DFT results

We ran LAK on r2SCAN geometries on a Zn atom (bonded to 4 O and 1 H; to 4 O without the defect; 1.89 Å from the defect) at an O vacancy holding two H (charge 0; as two H on metals; the missing O was bonded to 4 Zn; nearest metals Zn at 1.7 Å, Zn at 2.0 Å, Zn at 2.5 Å, Zn at 3.1 Å and Zn at 3.4 Å) in amorphous ternary oxide containing indium and zinc in a mole ratio of 1 to 3 (remark: such values missed their lab check; a learned potential made the glass; includes a lasting rearrangement of the glass) and found that its quadrupole coupling C_Q of ⁶⁷Zn is 9.3 MHz.
When a Zn atom (neighbours O at 1.92, 1.92 and 1.94 Å; nearest metal Zn at 2.86 Å; 2.52 Å from the defect) at an O vacancy (charge +2; the missing O was bonded to 1 In and 3 Zn; nearest metals Zn at 2.0 Å, Zn at 2.1 Å, Zn at 2.5 Å, In at 2.8 Å and In at 2.9 Å) in amorphous In-Zn oxide (In:Zn = 1:2) is calculated with HSE06 on r2SCAN geometries (remark: such values missed their lab check; a learned potential made the glass; includes a lasting rearrangement of the glass), the quadrupole coupling C_Q of ⁶⁷Zn is 47.1 MHz and the field-gradient asymmetry η is 0.38.
When a Zn atom (bonded to 4 O; 3.28 Å from the defect) at interstitial H (charge -1; as a hydroxyl; nearest metals Ga at 2.4 Å, Zn at 2.5 Å, Zn at 2.5 Å, Ga at 2.8 Å and Ga at 3.0 Å) in amorphous ternary oxide containing gallium and zinc in a mole ratio of 1 to 1 is calculated with r²SCAN (remark: such values missed their lab check; a learned potential made the glass; metals trap two of the electrons), the quadrupole coupling C_Q of ⁶⁷Zn is 33.2 MHz and the field-gradient asymmetry η is 0.81.
When a Zn atom (bonded to 3 O and 1 H; to 4 O without the defect; 1.66 Å from the defect) at an O vacancy with one H 2.2 Å away (charge -1; as H on metal; the missing O was bonded to 2 In and 1 Zn; the metals nearest to the vacant site are Zn at 1.7 Å, In at 1.7 Å, In at 1.9 Å, Zn at 3.1 Å and Zn at 3.5 Å) in amorphous ternary oxide containing indium and zinc in a mole ratio of 1 to 1 is calculated with r²SCAN (remark: such values missed their lab check; a learned potential made the glass; it may ionize in a larger cell; metals trap two of the electrons, and in HSE06 such forms are almost never as stable as charge +1), the quadrupole coupling C_Q of ⁶⁷Zn is 29.4 MHz and the field-gradient asymmetry η is 0.31.
We ran LAK on r2SCAN geometries on a Zn atom (bonded to 4 O; 2.86 Å from the defect) at an O vacancy holding one H (charge +1; as H on metal; the missing O was bonded to 4 Zn; nearest metals Zn at 2.0 Å, Zn at 2.0 Å, Zn at 2.9 Å, Zn at 2.9 Å and Zn at 3.3 Å) in amorphous phase of In-Ga-Zn-O with 1:3:6 cation stoichiometry (remark: such values missed their lab check; a learned potential made the glass) and found that its quadrupole coupling C_Q of ⁶⁷Zn is 28.5 MHz.
When a Zn atom (bonded to 4 O; 3.84 Å from the defect) (the higher in coupling of 2 such) at an O vacancy (charge 0; the missing O was bonded to 4 Zn; nearest metals Zn at 1.5 Å, Zn at 1.6 Å, Zn at 1.9 Å, Zn at 2.2 Å and Zn at 3.1 Å) in amorphous ternary oxide containing gallium and zinc in a mole ratio of 1 to 2 is calculated with LAK on r2SCAN geometries (remark: such values missed their lab check; a learned potential made the glass), the quadrupole coupling C_Q of ⁶⁷Zn is 29.4 MHz.
We ran LAK on r2SCAN geometries on a Zn atom (bonded to 4 O; 2.72 Å from the defect) at interstitial H (charge -1; as H on metal; nearest metals Zn at 1.7 Å, Zn at 1.8 Å, Zn at 2.2 Å, Zn at 2.7 Å and Zn at 2.7 Å) in amorphous In-Zn oxide (In:Zn = 1:5) (remark: such values missed their lab check; a learned potential made the glass; usually not the lowest form at this charge) and found that its quadrupole coupling C_Q of ⁶⁷Zn is 45.4 MHz.
When a Zn atom (bonded to 4 O; 3.48 Å from the defect) at interstitial H (charge -1; as H on metal; nearest metals In at 1.8 Å, In at 1.9 Å, Zn at 2.6 Å, In at 3.2 Å and Zn at 3.5 Å) in amorphous ternary oxide containing indium and zinc in a mole ratio of 2 to 1 is calculated with r²SCAN (remark: such values missed their lab check; a learned potential made the glass; usually not the lowest form at this charge), the quadrupole coupling C_Q of ⁶⁷Zn is -13.0 MHz and the field-gradient asymmetry η is 0.22.
When a Zn atom (bonded to 4 O; 3.67 Å from the defect) at an O vacancy (charge +2; the missing O was bonded to 2 Ga and 1 Zn; nearest metals Ga at 2.0 Å, Ga at 2.4 Å, Zn at 2.9 Å, Ga at 3.0 Å and Zn at 3.7 Å) in amorphous Ga-Zn oxide (Ga:Zn = 2:1) is calculated with LAK on r2SCAN geometries (remark: such values missed their lab check; a learned potential made the glass; includes a lasting rearrangement of the glass; the sign means little, as η is near 1), the quadrupole coupling C_Q of ⁶⁷Zn is 24.4 MHz.